DFT results

MoTiTe4 (Pmmn, no. 59) by DFT-LDA -> density of states within about 0.4 eV of the Fermi level 0.760 states/eV per atom